Simulation summary

Crystal	Symmetry	Case	Functional	Remark	Result
CuAlF₆	R-3	(11-20) face, 4.8 Å thick film	SOGGA	-	ionisation energy 9.66 eV
Sc₂Co₃Si	P6₃/mmc	-	MS-B86bl	-	N(E) within ~0.4 eV of E_F 0.904 states/eV per atom
NaLi2LaP2	P-3m1	(10-10) surface, 11.1 Å film	GGA-PBEsol	-	ionisation energy 3.91 eV
CaRuCoSi₂	I-4m2	-	HSE	-	N(E) within ~0.2 eV of E_F 0.401 states/eV per atom
PtAl₄Si	R-3m	neutral Pt vacancy (V_Pt), vs. pure elements, 24 atoms/cell	r2SCAN+SOC	-	ΔE_f 4.42 eV
SnSi₂As₄	P-42m	Sn-site In (In_Sn), 1 of 4 replaced	TM	doubtful: it includes the strain energy of another functional's geometry	substitution energy 0.27 eV
Ti₁₀CuSb₅	C2	-	HSE	-	N(E) within ~0.4 eV of E_F 0.531 states/eV per atom
RhNi₄	I4/m	(1 0 0) face, 8.4 Å thick film	r²SCAN	-	electron work function 4.66 eV